DFT results

body-centered cubic Zr was studied in optB88-vdW, where its theoretical band gap equals 0.0 eV. Measurements on Zr (Im-3m) find a band gap of 0 eV (β (bcc), metallic, no gap).
Within GW (G₀W₀@PBE), cubic Al3 In1 P4 (space group No. 215) is found to have a theoretical band gap of 2.3 eV.
tetragonal O4 Sc1 Ta1 (space group No. 115) was studied in LDA, where its formation energy equals -3.4 eV per atom.
hexagonal S4 V1 W1 (space group No. 187) was studied in LDA (VWN), where its net magnetic moment equals 0.0 μB per atom.
Ta2NbC3 (space group C2/m) was studied in SevenNet-l3i5 (machine-learned potential), where its formation energy equals -0.6 eV per atom.
trigonal Al1 As3 Ga2 (space group No. 156) ((0001) biaxial strain, ε = -0.75%) was studied in PET-OMat-S (machine-learned potential), where its energy relative to the unstrained cell equals 1.224 meV/atom and its mean in-plane stress, positive in tension equals -1.115 GPa.
trigonal C2 Si1 Ta1 (space group No. 156) was studied in PBE, where its density equals 7.817 g/cm³, its mean distance to the nearest neighbour equals 1.976 Å, its lattice constant a equals 3.222 Å, its lattice constant c equals 11.02 Å and its mean distance from the Ta site to its 4 nearest neighbours equals 2.077 Å.
Within LDA, C15 ZrZn2 (space group Fd-3m) (at 5 GPa) is found to have a density of states within about 0.2 eV of the Fermi level of 1.196 states/eV per atom.
moschelite (HgI) (uniaxial strain ∥ [100]: +0.75%) was studied in HSE06@PBE, where its theoretical smallest direct gap equals 2.602 eV.
Pb3ZrHf2O9 (space group P4mm) was studied in HSE06, where its theoretical band gap equals 3.2 eV.
Within vdW-DF, rhombohedral C4 Nb3 Zr1 (space group No. 166) is found to have a volume of 12 Å³ per atom.
orthorhombic Pt1 Si2 Ta1 (space group No. 31) was studied in PET-OMAD-S (machine-learned potential), where its shear modulus (Hill average) equals 50.28 GPa and its Young's modulus (Hill average) equals 139.0 GPa.